Computed values

Within PBEsol, AsGa2In2P2Sb (No. 3) (biaxially strained by +2% in the (100) plane) is found to have a volume of 25.9 Å³/atom.
Within PET-OMAD-S (machine-learned potential), Al4SrY (No. 216) is found to have a volume of 21.2 Å³/atom.
Ga5As4P (Imm2) was studied in HSE06, where its formation energy equals -0.47 eV/atom.
Zn4SeTe3 (Amm2) was studied in PBEsol, where its hole mass (harmonic mean over directions) equals 0.186 m_e, its shear modulus (Hill average) equals 24.94 GPa, its Young's modulus (Hill average) equals 64.70 GPa, its Poisson's ratio (Hill average) equals 0.297 and its longitudinal speed of sound in a polycrystal equals 3.903 km/s.